Simulation summary

the Σ5 (210)[001] symmetric tilt grain boundary in L12 Al3Sc, pulled along its normal at 0 K with the lateral lattice held, 56-site bicrystal 4.1 Å across at its narrowest with boundaries 13 Å apart | DFT-r2SCAN (remark: not checked against measurements) | relative change in ideal tensile strength versus bulk loaded along the same direction in the primitive cell -24.6 %
Zn2SnO4 (P4122) containing 7.7×10²⁰ cm⁻³ substitutional Ge on Zn sites (3.12% site fraction), ordered array of neutral impurities, 6 nearest-neighbor O, pure host's r2SCAN lattice, local symmetry 2, spin-orbit coupling neglected | DFT-r2SCAN (remark: not checked against measurements; another form is close in energy, and other methods may prefer it; the Fermi level is uncertain) | Fermi level position above the CBM 1.384 eV
ZrB2 (P6/mmm), AlB2 prototype, [10-10] tensile loading, all other stresses zero | DFT-r2SCAN | true stress σ at a tensile strain of 1% 5.26 GPa | true stress σ at a tensile strain of 2.5% 12.5 GPa | true stress σ at a tensile strain of 5% 22.7 GPa | true stress σ at a tensile strain of 7.5% 28.9 GPa | true stress σ at a tensile strain of 8.8% 30.1 GPa | true stress σ at a tensile strain of 10% 30.8 GPa
amorphous-phase Ta3N5, reaction Ta-N + HCl → Ta-Cl + H-N of one molecule with one Ta-N bond, post-reaction structure, one 1.89 Å bond selected for a low transition state, 5 N on the attacked Ta, 3 Ta on the leaving N, angles to that bond at N of 93° and 172° | r2SCAN+rVV10 (remark: a learned potential made the glass; other bonds change too; the molecule splits at another bond first; the attacked bond doesn't fully break) | Ta(attacked)–N(leaving) distance 2.02 Å | r(Ta_attacked–Cl_molecule) 2.45 Å | d(Cl_molecule–H_transferred) 3.28 Å | internuclear distance r from the migrating H to the leaving-group N 1.04 Å
gas-phase ligand exchange MoHCp(CO)3 + AlCl3 → MoHCl(CO)3 + AlCpCl2 | transition-state theory with Eckart tunneling on r2SCAN-D4//ωB97X-D3(BJ) (remark: not checked against measurements; in ωB97M-V at 300 °C it's limited by the products' separation, so only an upper bound) | log₁₀ of the second-order rate constant (cm³ molecule⁻¹ s⁻¹) in the infinite-pressure limit at 100 °C -31.5 | log₁₀ of the second-order rate constant (cm³ molecule⁻¹ s⁻¹) in the infinite-pressure limit at 200 °C -26.4 | log₁₀ of the second-order rate constant (cm³ molecule⁻¹ s⁻¹) in the infinite-pressure limit at 300 °C -23.1 | log₁₀ of the second-order rate constant (cm³ molecule⁻¹ s⁻¹) in the infinite-pressure limit at 400 °C -20.9
interfacial Ar at coincident Mo(110)/TiN(001), A = 0.84 nm² per solute, coincidence lattice of 12:10 surface meshes, azimuthal rotation 26.2°, TiN strained by -1.9% and -4.1% | DFT-PBEsol (remark: the same calculation in r2SCAN missed its lab check; an idealized interface, with no sites tried inside the TiN; the fracture surfaces are metastable) | Rice-Wang change in work of separation per solute atom, solute on the Mo fracture surface (negative if embrittling) -4.91 eV
Ga2O3 with an amorphous structure, O atom (bonded to 3 Ga; 3.33 Å from the defect) at an O vacancy (charge 0; the missing O was bonded to 4 Ga; nearest metals Ga at 2.0 Å, Ga at 2.1 Å, Ga at 2.3 Å, Ga at 2.3 Å and Ga at 3.1 Å) | LAK on r2SCAN geometries (remark: such values missed their lab check; a learned potential made the glass) | ¹⁷O C_Q 5.75 MHz
gaseous Sc(NH2)(OiPr)2, name: amidodiisopropoxoscandium | binary-encounter-Bethe (BEB) theory on G0W0 levels//ωB97X-D3(BJ) (remark: not checked against measurements) | total electron impact ionisation cross-section at 70 eV 28.2 Å² | total electron impact ionisation cross-section at 100 eV 27.7 Å² | total electron impact ionisation cross-section at 200 eV 22.2 Å² | total electron impact ionisation cross-section at 500 eV 13.2 Å² | total electron impact ionisation cross-section at 1000 eV 8.03 Å²
ZnO, V_Zn–Ag_Zn complex, charge -2, spin 1/2, about Cs symmetry, nucleus: Zn with 4 O at 1.89 to 1.99 Å, 3.19 Å from the atom with the most spin, mean of 2 alike | PBEsol on HSE06 geometries (remark: the isotropic part lacks core polarization) | a_iso(⁶⁷Zn) -6.70 MHz | Zn-67 anisotropic HFCC A_dip (A∥ = A_iso + 2A_dip) -1.09 MHz
a-InGaZnO (In:Ga:Zn = 1:4:1), O atom (bonded to 2 Ga and 2 Zn at 1.87 to 2.39 Å), non-defective cell, melt-quench realization 8 | LAK on r2SCAN geometries (remark: such values missed their lab check; a learned potential made the glass) | ¹⁷O C_Q 4.32 MHz
a Si vacancy near the interface of SiO2 on Si(001) (model 3), 3.4 Å into the Si from interface 1, at a site bonded to 4 Si, Fermi level at the VBM of Si, against Si | DFT-r2SCAN (remark: one site in one model; a nearby site is lower; a lower state of another sort isn't counted; includes a wider rearrangement of the stack; not checked against measurements) | defect formation energy in charge state 0 3.49 eV
in-layer Co interstitial in free-standing InSe monolayer | dielectric-dependent range-separated hybrid r2SCAN (remark: such values missed their lab check) | charge-state transition level (0/+) referenced to the VBM 2.06 eV | donor ionization energy (0/+) 1.12 eV | vacuum-referenced (+1/0) charge transition level -4.88 eV | acceptor ionization energy (-/0) 3.03 eV | charge-state transition level (-/0) under the CBM 0.15 eV | vacuum-referenced (0/-1) charge transition level -3.92 eV